{"formula": "VIn2Br6", "sg": "R3, no. 146", "xc": "r2SCAN+U+rVV10", "total magnetic moment per atom [μB/atom]": 0.00}
{"formula": "FeMnRb2H6", "sg": "P-3m1, no. 164", "xc": "DFT (r2SCAN)", "total magnetic moment per atom [μB/atom]": 0.50}